Computed values

| Crystal | Space group | System | Theory | Remark | Formation energy [eV] |
|---|---|---|---|---|---|
| Ca3ZnAl3Sn2 | P31m | neutral Al vacancy, 27-atom cell, from the pure elements | LDA | doubtful: it includes the strain energy of another functional's geometry | 1.06 |
| CaAg2Zn2 | I4/mmm | neutral Ca vacancy, 25-atom cell, from the pure elements | PET-OMAD-S (machine-learned potential) | - | 2.81 |
| LiTiIrSi | F-43m | neutral Si vacancy, 64-atom cell, from the pure elements | PBEsol | - | 4.95 |
| Cd₄Zn₂S₅Se | P3m1 | neutral Cd monovacancy (site 2 of 4), 36-atom supercell, referenced to the pure elements | r2SCAN | - | 4.18 |
| CdHg₂SeTe₂ | Cm | neutral Cd interstitial, 36-atom supercell, referenced to the pure elements | PBEsol | doubtful | 1.16 |
| Ba₄GeP | P4/mmm | neutral Ba monovacancy, 24-atom supercell, referenced to the pure elements | MACE-MPA-0 (machine-learned potential) | - | 0.77 |
| InGa₃Al₂As₆ | Pm | neutral As monovacancy (site 2 of 6), 48-atom supercell, referenced to the pure elements | HSE06 | doubtful: it includes the strain energy of another functional's geometry | 4.59 |
| Ti₅Ru₂C₃ | R3̄m | neutral B interstitial, 40-atom supercell, referenced to the pure elements | PBEsol | - | -0.39 |
| Ti₂Pt | I4/mmm | neutral O interstitial, 27-atom supercell, referenced to the pure elements | HSE06 | doubtful: it includes the strain energy of another functional's geometry | -4.24 |
| MgYScAl | F4̄3m | neutral Mg monovacancy, 32-atom supercell, referenced to the pure elements | r2SCAN-L | doubtful: it includes the strain energy of another functional's geometry | 0.86 |
| YScAs₂O₈ | I4̄m2 | neutral As monovacancy (site 2 of 2), 36-atom supercell, referenced to the pure elements | LDA | doubtful: it includes the strain energy of another functional's geometry | 8.10 |
| WMoAl₂ | P4mm | neutral W antisite on the Mo site, 32-atom supercell, referenced to the pure elements | r2SCAN+SOC | - | 0.29 |